Simulation summary

Cu impurity in scandium trialuminide in Pm-3m, no. 221 (element-rich limits at μ_i = μ_i(pure element) or where a vacancy formation energy reaches zero, other compounds neglected) was studied in RPBE on r²SCAN geometries (remark: the same calculation in r2SCAN missed its lab check), where its equilibrium E_a for Al-vacancy-assisted diffusion from the ground-state site, Al-rich equals 2.42 eV and its equilibrium E_a for Al-vacancy-assisted diffusion from the ground-state site, Sc-rich equals 1.83 eV.